DFT results

Formula  Symmetry  Case  Theory  Optical constant n of the film at a wavelength of 248 nm  Film extinction coefficient at 248 nm
Pb$_6$ZrO$_8$  No. 14  gap: G0W0, wavelength: 248, period: 100, width: 30, height: 150  r2SCAN with the gap of G0W0 from r2SCAN, with independent particles  3.24  1.08
Tl2Nb2O7  I212121  gap: HSE06, wavelength: 248, period: 100, width: 30, height: 150  r2SCAN with the gap of HSE06, with independent particles  3.19  1.42